Simulation summary

AlInPt₄Y₂ (P3̄m1)
functional: r2SCAN
colour CIELAB (L*): 76
colour CIELAB (a*): 3
colour CIELAB (b*): 7
colour CIELAB (C*): 7

GaPdCu₂ (P4/mmm)
functional: r2SCAN
colour CIELAB (L*): 80
colour CIELAB (a*): 1
colour CIELAB (b*): 0.00
colour CIELAB (C*): 1

Co₅Fe (P3̄m1)
functional: r2SCAN
colour CIELAB (L*): 76
colour CIELAB (a*): 1
colour CIELAB (b*): -4
colour CIELAB (C*): 4

AgTi₄N₂ (Cmcm)
functional: r2SCAN
colour CIELAB (L*): 77
colour CIELAB (a*): 2
colour CIELAB (b*): 2
colour CIELAB (C*): 3